With PET-OMAD-S (machine-learned potential), we obtain for trigonal yttrium indium gallium nitride YIn₆GaN₈ (P3m1) a mean atomic volume of 15.3 Å³ per atom.
Calculations on orthorhombic ordered Cs₂AuP₀.₅As₀.₅ (Amm2) with r2SCAN yield a mean atomic volume of 36.1 Å³ per atom.
Calculations on rhombohedral Ti-Cu-Al compound Ti₂CuAl₃ (R-3m) with MACE-MPA-0 (machine-learned potential) yield a mean atomic volume of 15.3 Å³ per atom.
With optPBE-vdW, we obtain for LaCuPb (P63mc) a mean atomic volume of 26.0 Å³ per atom.